Ca3Rh4Ge4 (I-43m) by r²SCAN -> mass density 6.31 g/cm^3, energy relative to the most stable decomposition products 19 meV atom⁻¹, atomization energy per atom 4.78 eV per atom, electronic DOS g(EF) 0.39 per eV per atom